First-principles data

| compound | space group | system | method | remark | result |
|---|---|---|---|---|---|
| Ag2Cu2TiTe4 | I-42m, No. 121 | - | DFT (PBEsol) | - | lowest ω_opt(Γ) (< 0 if imaginary) 46.87 cm^-1 |
| BaSrCa2Sn2 | Pmn2_1, No. 31 | - | SevenNet-l3i5+D3(BJ) (machine-learned potential) | - | lowest ω_opt(Γ) (< 0 if imaginary) 50.41 cm^-1 |
| K2H2Te | C2/c, No. 15 | - | DFT (PBEsol) | - | lowest ω_opt(Γ) (< 0 if imaginary) -85.58 cm^-1; orientationally averaged electronic relative permittivity εr,∞ 3.657; static refractive index n(0) averaged over directions 1.912 |
| Ag2CuPS4 | I-4, No. 82 | - | DFT (PBEsol) | - | lowest ω_opt(Γ) (< 0 if imaginary) 18.44 cm^-1 |
| K2AgIrCl6 | P-3m1, No. 164 | +1% strain applied along the [1-100] axis | DFT-LDA | - | lowest ω_opt(Γ) (< 0 if imaginary) -29.78 cm^-1 |
| PdPtSi2 | Pmc2_1, No. 26 | - | PET-OMat-S (machine-learned potential) | - | lowest ω_opt(Γ) (< 0 if imaginary) 34.95 cm^-1 |
| PtIr2Cu3 | P-6m2, No. 187 | (0001)-plane biaxial strain: +2.25% | r2SCAN meta-GGA | - | lowest ω_opt(Γ) (< 0 if imaginary) 43.27 cm^-1 |
| BiTeS | C2/m, No. 12 | - | DFT (PBEsol) | - | lowest ω_opt(Γ) (< 0 if imaginary) 27.71 cm^-1 |
| Pt3In2S2 | R-3m, No. 166 | - | PET-OMAD-S (machine-learned potential) | - | lowest ω_opt(Γ) (< 0 if imaginary) -31.17 cm^-1 |
| EuPtAgGe2 | I-4m2, No. 119 | - | DFT (PBEsol) | not the ground state | lowest ω_opt(Γ) (< 0 if imaginary) 41.64 cm^-1 |
| Nb2Mo4RhPt | Pmmm, No. 47 | - | DFT (PBEsol) | - | lowest ω_opt(Γ) (< 0 if imaginary) 59.60 cm^-1 |
| LiYPtPb | F-43m, No. 216 | - | PET-OMat-S+D3(BJ) (machine-learned potential) | - | lowest ω_opt(Γ) (< 0 if imaginary) 109.9 cm^-1 |